Computed values

DFT (PBEsol) run on As1 In3 P2 (Imm2, #44) finished: calculated largest E_g near the Fermi energy = 0.219 eV, calculated HOMO-LUMO gap = 0.219 eV
DFT-LDA run on A15 V3Ge (Pm-3n), neutral Ge-on-V antisite, 32-atom cell, V-rich finished: energy of formation = 1.78 eV
PBE0@PBE run on ordered Hf0.5Zr0.5S2 (C2/m, #12), 2D form, 2 layers thick finished: calculated minimum direct band gap = 2.697 eV
LAK run on ordered Cs0.5Rb0.5Cl0.5I0.5 (R3m, #160), (11-20) surface plane, slab thickness = 10.2 Å finished: electron affinity = 1.48 eV